Relaxed structures from a DFT study of Si on In's site at the In core of the perfect 60° dislocation in InP (F-43m)

They can include metastable forms and reference structures, such as a clean host or a free molecule. Learned potentials proposed many of the starting structures, and made any amorphous part.

The defect in the dipole's cell (In287P288Si, charge -1), relaxed in r2SCAN:
576
Lattice="19.6787 -20.5315 -0.9592 23.5939 20.5315 0.4259 0 0 16.707" pbc="T T T"
P 23.938 -3.845 -0.063
In 19.052 -2.982 -0.066
In 26.352 -2.977 -0.057
P 16.71 -3.895 0.043
P 21.714 -7.258 0.127
P 29.095 -7.178 0.137
In 24.121 -6.404 0.092
P 31.59 -3.542 0.072
P 21.507 -17.529 0.217
In 23.967 -16.657 0.209
P 24.135 -14.09 0.228
In 26.582 -13.253 0.231
P 26.644 -10.666 0.193
In 21.776 -9.818 0.204
In 29.079 -9.789 0.216
In 16.898 -6.436 0.212
In 31.521 -6.19 0.188
P 11.425 -0.637 0.241
In 16.778 -16.693 0.279
P 16.941 -14.138 0.346
In 19.336 -13.247 0.27
P 19.375 -10.69 0.267
In 14.597 -9.888 0.405
P 14.542 -7.352 0.413
In 34.225 -2.835 0.403
P 12.212 -10.776 0.544
In 12.067 -3.09 0.457
In 9.829 -6.623 0.649
P 42.179 -0.475 0.579
In 37.461 0.38 0.631
P 7.416 -7.34 0.775
P 9.807 -4.134 0.806
P 34.992 -0.372 0.782
P 37.981 2.917 0.788
In 5.361 -2.937 0.937
In 35.836 7.232 0.902
In 31.571 0.723 0.989
Si 33.377 4.064 1.012
P 33.428 6.333 1.023
P 6.044 -0.45 1.146
In 1.342 0.466 1.106
P 31.257 3.333 1.137
In 31.014 10.676 1.118
In 8.575 0.383 1.167
P 9.21 2.899 1.197
In 28.636 7.382 1.199
P 28.608 9.901 1.222
In 11.794 3.61 1.28
P 11.772 6.258 1.256
P 26.301 6.424 1.31
In 14.187 7.216 1.319
P 14.207 9.831 1.255
P 21.485 9.812 1.345
In 16.645 10.676 1.324
In 23.883 10.693 1.313
P 16.729 13.257 1.324
In 26.344 14.156 1.307
P 16.859 2.954 1.443
In 26.462 3.876 1.368
P 19.114 6.389 1.382
In 21.52 7.249 1.373
P 23.951 13.251 1.35
In 19.176 14.09 1.366
P 19.415 16.648 1.431
P 26.546 16.705 1.4
In 21.867 17.542 1.44
P 14.924 -0.56 1.47
P 24.115 2.962 1.473
In 19.269 3.823 1.473
In 17.266 0.402 1.631
P 22.155 -0.464 1.715
P 29.355 -0.329 1.689
In 24.521 0.424 1.701
P 20.284 -3.852 2.043
In 22.668 -2.988 2
P 27.699 -3.772 2.063
In 15.504 -3.01 2.112
In 30.132 -2.795 2.075
P 25.384 -7.233 2.191
In 20.487 -6.403 2.208
In 27.808 -6.349 2.206
In 20.339 -16.66 2.312
In 22.937 -13.23 2.317
P 22.993 -10.664 2.293
P 30.278 -10.716 2.316
In 25.416 -9.807 2.274
P 18.108 -7.283 2.3
P 32.734 -7.149 2.296
P 17.92 -17.57 2.357
P 20.519 -14.102 2.352
In 15.79 -13.252 2.443
In 18.18 -9.83 2.357
In 35.207 -6.376 2.448
P 15.797 -10.712 2.481
In 13.364 -6.493 2.514
P 13.226 -3.971 2.522
P 35.408 -3.806 2.488
In 11.048 -9.927 2.649
In 37.923 -2.998 2.564
P 11.017 -7.419 2.716
P 38.642 -0.508 2.678
In 41.061 0.423 2.67
P 34.388 3.197 2.837
In 36.844 3.887 2.837
In 6.289 -6.449 2.882
In 8.778 -3.18 2.923
In 33.687 0.631 2.917
P 6.378 -3.913 3.007
P 36.997 6.416 2.978
In 32.24 7.315 3.117
P 2.456 -0.425 3.199
In 4.923 0.462 3.232
In 29.966 4.076 3.23
P 32.229 9.836 3.166
P 9.527 -0.737 3.287
P 5.472 2.995 3.257
In 7.985 3.799 3.282
P 8.103 6.385 3.284
P 29.835 6.584 3.268
In 10.568 7.195 3.332
In 27.44 10.733 3.33
In 13.005 10.761 3.327
In 13.559 0.257 3.433
P 13.137 2.841 3.391
P 27.687 3.023 3.439
P 15.45 6.372 3.425
In 25.113 7.282 3.405
P 17.861 9.813 3.42
P 25.065 9.833 3.397
In 20.282 10.667 3.435
P 27.481 13.27 3.384
In 22.78 14.114 3.448
In 15.555 3.784 3.5
P 22.734 6.395 3.465
In 17.874 7.236 3.462
P 20.365 13.232 3.456
P 23.014 16.67 3.525
In 25.432 17.594 3.501
P 20.522 2.968 3.581
In 22.907 3.839 3.55
In 28.093 0.496 3.723
P 18.547 -0.456 3.763
P 25.758 -0.453 3.816
In 20.922 0.424 3.775
P 23.944 -3.839 4.112
In 19.058 -2.973 4.111
In 26.357 -2.965 4.112
P 16.716 -3.881 4.22
P 31.604 -3.53 4.229
P 21.716 -7.254 4.302
P 29.101 -7.171 4.309
In 24.123 -6.398 4.266
P 21.501 -17.53 4.397
In 16.743 -16.687 4.435
In 23.963 -16.658 4.388
P 24.135 -14.089 4.405
In 26.582 -13.251 4.408
In 19.334 -13.244 4.443
P 19.374 -10.687 4.441
P 26.646 -10.663 4.369
In 21.775 -9.815 4.378
In 29.081 -9.784 4.39
In 16.911 -6.419 4.389
In 31.529 -6.18 4.354
P 11.424 -0.639 4.417
P 16.938 -14.134 4.52
In 14.627 -9.85 4.583
P 14.556 -7.321 4.591
In 12.067 -3.092 4.632
In 34.246 -2.825 4.557
P 12.249 -10.714 4.722
In 9.83 -6.627 4.823
P 42.154 -0.465 4.773
P 35.099 -0.363 4.8
In 37.529 0.417 4.752
P 7.42 -7.357 4.943
P 37.927 2.959 4.92
P 9.808 -4.138 4.981
In 5.362 -2.936 5.115
In 33.414 4.096 5.091
In 35.862 7.303 5.08
P 33.444 6.593 5.199
P 6.047 -0.45 5.325
In 8.577 0.384 5.344
In 1.325 0.466 5.292
P 31.075 3.226 5.295
In 31.027 10.652 5.28
In 31.597 0.735 5.38
P 9.21 2.9 5.376
P 11.773 6.26 5.433
In 28.658 7.357 5.389
P 14.208 9.834 5.431
P 28.62 9.881 5.402
In 11.795 3.612 5.457
In 26.482 3.878 5.523
P 26.311 6.425 5.489
In 14.188 7.218 5.496
P 21.486 9.813 5.523
In 16.645 10.682 5.503
In 23.883 10.693 5.494
P 16.726 13.265 5.504
P 23.953 13.25 5.529
In 19.174 14.096 5.548
In 26.344 14.158 5.484
P 14.924 -0.556 5.646
P 16.859 2.957 5.621
P 24.132 2.965 5.644
P 19.114 6.391 5.561
In 21.52 7.251 5.55
P 19.408 16.656 5.617
P 26.547 16.706 5.578
In 21.862 17.549 5.62
In 19.268 3.825 5.65
P 29.382 -0.389 5.808
In 17.266 0.405 5.808
P 22.174 -0.456 5.897
In 24.546 0.427 5.882
P 20.29 -3.846 6.219
P 27.694 -3.788 6.234
In 22.674 -2.983 6.175
In 30.135 -2.851 6.243
In 15.505 -3.005 6.29
In 25.413 -9.811 6.449
P 25.38 -7.237 6.366
In 20.493 -6.398 6.385
In 27.804 -6.362 6.379
P 17.887 -17.563 6.522
In 20.316 -16.661 6.483
P 20.513 -14.103 6.527
In 22.932 -13.232 6.493
P 22.99 -10.666 6.468
P 30.278 -10.715 6.492
In 18.188 -9.825 6.535
P 18.114 -7.277 6.476
P 32.732 -7.144 6.469
In 15.793 -13.246 6.621
In 35.201 -6.357 6.623
P 15.807 -10.705 6.658
In 13.366 -6.484 6.693
P 13.227 -3.963 6.701
P 35.39 -3.777 6.673
In 37.908 -2.978 6.743
In 11.05 -9.917 6.828
P 11.02 -7.409 6.896
P 38.572 -0.474 6.878
In 41.017 0.43 6.865
In 33.932 0.621 6.895
In 6.295 -6.456 7.051
In 8.781 -3.181 7.098
In 36.891 3.892 7.054
P 37.004 6.426 7.149
P 6.382 -3.919 7.18
P 34.505 3.12 7.153
In 32.247 7.364 7.312
P 2.457 -0.426 7.376
In 4.924 0.459 7.41
P 5.468 2.994 7.436
In 29.936 4.009 7.411
P 32.221 9.878 7.368
P 9.529 -0.737 7.463
In 7.982 3.798 7.46
P 8.101 6.384 7.461
P 29.865 6.534 7.453
In 10.567 7.196 7.508
In 27.446 10.733 7.499
In 13.005 10.764 7.502
In 13.56 0.259 7.609
P 13.139 2.843 7.568
P 27.648 3.012 7.634
P 15.451 6.374 7.602
P 22.735 6.395 7.641
In 17.875 7.238 7.64
In 25.115 7.276 7.582
P 17.861 9.815 7.597
P 25.071 9.828 7.573
In 20.283 10.668 7.613
P 20.366 13.233 7.634
P 27.484 13.269 7.558
In 22.782 14.115 7.626
In 15.557 3.786 7.678
In 22.912 3.839 7.719
P 23.014 16.671 7.701
In 25.433 17.593 7.678
P 20.526 2.969 7.755
P 18.546 -0.456 7.938
In 20.921 0.424 7.947
In 28.171 0.51 7.871
P 25.823 -0.449 7.988
P 23.947 -3.837 8.288
In 19.059 -2.973 8.287
In 26.362 -2.972 8.287
In 24.126 -6.398 8.442
P 16.717 -3.881 8.396
P 31.577 -3.556 8.419
P 26.641 -10.668 8.545
P 21.719 -7.252 8.479
P 29.093 -7.182 8.486
In 31.52 -6.204 8.535
P 21.482 -17.525 8.572
In 16.765 -16.688 8.633
In 23.95 -16.659 8.563
P 24.129 -14.091 8.581
In 26.578 -13.255 8.584
In 19.335 -13.243 8.622
P 19.379 -10.686 8.619
In 21.779 -9.813 8.556
In 29.078 -9.793 8.568
In 16.912 -6.419 8.565
P 11.425 -0.634 8.594
P 16.94 -14.132 8.699
In 14.624 -9.853 8.757
P 14.556 -7.323 8.767
In 12.068 -3.087 8.811
In 34.196 -2.858 8.759
P 12.247 -10.722 8.897
P 42.153 -0.464 8.941
In 9.832 -6.621 9.002
P 34.926 -0.362 9.022
In 37.42 0.432 8.954
P 7.417 -7.337 9.129
P 37.956 2.955 9.14
P 9.81 -4.133 9.16
In 5.367 -2.946 9.291
In 33.446 4.032 9.308
In 35.854 7.292 9.251
P 33.444 6.547 9.372
P 6.048 -0.457 9.502
In 8.577 0.381 9.521
In 1.323 0.468 9.464
P 31.091 3.176 9.498
In 28.658 7.355 9.539
In 31.018 10.679 9.474
P 9.21 2.898 9.551
In 11.795 3.612 9.633
P 11.772 6.26 9.609
P 14.206 9.836 9.607
P 28.618 9.88 9.573
In 26.459 3.866 9.725
P 19.116 6.391 9.737
P 26.313 6.415 9.665
In 14.187 7.219 9.672
In 21.522 7.248 9.728
P 21.489 9.811 9.699
In 16.642 10.688 9.677
In 23.888 10.69 9.668
P 23.956 13.248 9.705
P 16.723 13.274 9.676
In 19.172 14.102 9.721
In 26.348 14.155 9.659
P 14.925 -0.556 9.823
P 16.864 2.958 9.798
P 24.113 2.957 9.823
In 19.276 3.825 9.827
P 19.403 16.663 9.787
P 26.55 16.703 9.753
In 21.86 17.55 9.795
P 29.336 -0.422 10.042
In 17.266 0.405 9.983
In 24.55 0.421 10.032
P 22.176 -0.461 10.062
P 20.289 -3.848 10.395
P 27.687 -3.799 10.416
In 22.673 -2.987 10.351
In 31.436 0.839 10.432
P 25.377 -7.242 10.544
In 15.506 -3.005 10.466
In 30.134 -2.888 10.455
P 22.988 -10.668 10.647
In 25.412 -9.815 10.627
In 20.493 -6.399 10.561
In 27.801 -6.373 10.559
P 17.883 -17.563 10.727
In 20.313 -16.663 10.672
P 20.511 -14.104 10.706
In 22.931 -13.234 10.671
P 30.277 -10.718 10.67
In 18.189 -9.824 10.712
P 18.113 -7.277 10.653
P 32.73 -7.15 10.651
In 15.798 -13.242 10.799
P 15.808 -10.702 10.834
In 35.2 -6.366 10.804
In 13.366 -6.485 10.869
P 13.228 -3.964 10.877
P 35.39 -3.786 10.855
In 37.908 -2.983 10.92
In 11.051 -9.918 11
P 38.563 -0.475 11.028
In 41.01 0.432 11.024
P 11.02 -7.409 11.073
In 6.295 -6.459 11.244
In 34.067 0.668 11.243
In 8.78 -3.182 11.278
In 36.912 3.905 11.259
P 37.007 6.436 11.327
P 6.381 -3.922 11.364
P 34.518 3.168 11.439
P 2.453 -0.426 11.548
In 32.254 7.359 11.47
P 32.223 9.874 11.545
P 9.529 -0.739 11.641
In 4.922 0.459 11.582
P 5.467 2.993 11.605
In 7.982 3.797 11.633
In 29.92 4.064 11.576
P 8.101 6.383 11.636
P 29.857 6.572 11.622
P 13.139 2.841 11.743
In 10.566 7.193 11.684
In 27.446 10.73 11.672
In 13.004 10.759 11.681
P 27.484 13.266 11.735
In 13.559 0.257 11.786
P 27.654 2.999 11.816
P 15.45 6.373 11.777
P 22.738 6.39 11.818
In 17.873 7.239 11.814
In 25.119 7.271 11.758
P 17.859 9.816 11.77
P 25.072 9.824 11.75
In 20.282 10.668 11.785
P 20.365 13.234 11.805
In 22.781 14.115 11.798
P 20.531 2.968 11.936
In 15.556 3.785 11.853
In 22.919 3.834 11.911
P 23.013 16.672 11.874
In 25.433 17.593 11.851
P 18.548 -0.457 12.111
In 20.924 0.423 12.116
In 28.076 0.473 12.096
P 25.75 -0.477 12.167
P 23.937 -3.848 12.467
In 19.058 -2.974 12.464
In 26.353 -2.99 12.472
In 24.119 -6.407 12.622
P 16.717 -3.882 12.573
P 31.589 -3.556 12.611
P 21.499 -17.532 12.745
In 23.961 -16.66 12.737
P 26.642 -10.669 12.723
In 21.774 -9.819 12.735
In 29.078 -9.794 12.745
P 21.712 -7.259 12.657
P 29.094 -7.183 12.666
In 16.911 -6.421 12.742
In 31.522 -6.206 12.718
In 16.739 -16.69 12.837
P 24.132 -14.092 12.758
In 26.58 -13.256 12.761
In 19.333 -13.247 12.801
P 19.373 -10.69 12.798
P 11.425 -0.639 12.772
P 16.937 -14.136 12.878
In 14.625 -9.854 12.933
P 14.555 -7.324 12.944
In 34.223 -2.853 12.949
In 12.067 -3.092 12.988
P 12.247 -10.72 13.073
P 42.14 -0.462 13.109
In 9.83 -6.627 13.18
In 37.504 0.412 13.152
P 7.421 -7.362 13.315
P 9.808 -4.138 13.338
P 35.054 -0.387 13.296
P 37.92 2.955 13.368
In 35.857 7.296 13.427
In 5.362 -2.937 13.467
In 1.317 0.464 13.637
In 33.382 4.07 13.564
P 33.44 6.573 13.553
P 6.049 -0.451 13.675
In 8.578 0.383 13.697
P 9.21 2.899 13.726
P 31.033 3.217 13.676
In 28.648 7.367 13.716
In 31.03 10.646 13.666
In 11.795 3.611 13.809
P 11.772 6.259 13.786
P 26.313 6.41 13.845
In 14.187 7.217 13.85
P 14.206 9.833 13.785
P 28.617 9.888 13.752
In 23.883 10.691 13.84
In 26.344 14.156 13.833
In 26.503 3.861 13.926
P 19.114 6.388 13.911
In 21.52 7.248 13.901
P 21.485 9.81 13.872
In 16.643 10.682 13.853
P 23.953 13.249 13.878
P 16.724 13.266 13.854
In 19.172 14.097 13.895
P 26.548 16.704 13.928
P 14.924 -0.561 14
P 16.859 2.954 13.973
P 24.141 2.965 14.013
In 19.268 3.822 14.002
P 19.406 16.658 13.96
In 21.862 17.549 13.969
P 22.158 -0.464 14.242
P 29.294 -0.422 14.227
In 17.266 0.401 14.158
In 24.524 0.425 14.224
In 31.495 0.754 14.182
In 22.669 -2.989 14.53
P 20.285 -3.852 14.573
P 27.682 -3.801 14.598
In 15.504 -3.011 14.644
In 30.124 -2.871 14.629
P 25.375 -7.244 14.722
In 20.488 -6.404 14.74
In 27.799 -6.373 14.739
In 20.337 -16.663 14.841
In 22.935 -13.234 14.847
P 22.989 -10.669 14.824
P 30.277 -10.717 14.848
In 25.412 -9.816 14.804
P 18.108 -7.283 14.831
P 32.73 -7.151 14.833
P 17.918 -17.573 14.891
P 20.516 -14.104 14.882
In 18.181 -9.831 14.891
In 15.794 -13.252 14.977
P 15.797 -10.713 15.012
In 13.363 -6.492 15.047
In 35.203 -6.376 14.984
P 35.401 -3.803 15.038
P 13.226 -3.971 15.055
In 37.917 -2.993 15.097
In 11.05 -9.926 15.178
P 38.597 -0.495 15.238
In 41.032 0.423 15.218
P 11.017 -7.419 15.252
In 6.289 -6.45 15.41
P 6.378 -3.914 15.537
In 8.779 -3.18 15.453
In 33.941 0.669 15.45
In 36.838 3.897 15.489
P 36.997 6.423 15.502
P 2.458 -0.427 15.717
In 32.25 7.31 15.669
P 32.234 9.83 15.747
P 9.528 -0.737 15.817
In 4.925 0.461 15.756
P 5.472 2.994 15.783
P 34.37 3.241 15.798
In 7.985 3.798 15.81
In 29.969 4.095 15.794
P 8.102 6.384 15.814
P 29.838 6.596 15.805
In 27.437 10.737 15.849
P 13.138 2.84 15.921
In 10.567 7.193 15.862
In 25.112 7.278 15.93
P 17.861 9.812 15.946
P 25.064 9.83 15.924
In 13.004 10.759 15.859
P 27.48 13.272 15.911
In 13.56 0.256 15.963
P 27.709 3.006 16.028
In 15.556 3.783 16.03
P 15.45 6.371 15.954
P 22.733 6.392 15.993
In 17.874 7.235 15.99
In 20.282 10.665 15.962
P 20.366 13.23 15.98
In 22.781 14.113 15.974
P 23.015 16.67 16.048
In 25.434 17.592 16.028
P 20.521 2.965 16.109
In 22.906 3.835 16.079
P 18.539 -0.464 16.291
P 25.738 -0.467 16.345
In 20.913 0.419 16.298
In 28.072 0.465 16.295
